DFT results

compound  space group  system  method  remark  energy change ΔE on forming the pair from isolated defects [eV]
Ir₄PdTi₁₁  C2  middle pair  hybrid DFT (HSE06)  doubtful: it includes the strain energy of another functional's geometry  0.097
Hf₁₀Pd₅Pt  P4/mmm  middle pair  SevenNet-0 (machine-learned potential)  -  -0.008
Al₉Cr₁₆Si₂  C2/m  close pair  hybrid DFT (HSE06)  doubtful: it includes the strain energy of another functional's geometry  0.133
Ag₄GaMg₄Zn₇  C2  far pair  PET-MAD-S 1.6 (machine-learned potential)  doubtful: the cell, or its vacuum, may be too small for this result  0.004
Ca9Ag18Cd2Ga16  C2/m  far pair  WC  doubtful: it includes the strain energy of another functional's geometry  -0.021
CdSe₁₂Ta₅  Cm  middle pair  HSE06+D3(BJ)  doubtful: it includes the strain energy of another functional's geometry  -0.144
Ac₄Mg₂NNi₂O₁₁  Pm  close pair  DFT (r2SCAN)  doubtful: the reference from which the result counts may be unsound  -2.559
Ag₄ClHg₂S₅Se₂Sn₂  P1  close pair  DFT-LDA  doubtful: it includes the strain energy of another functional's geometry  -1.255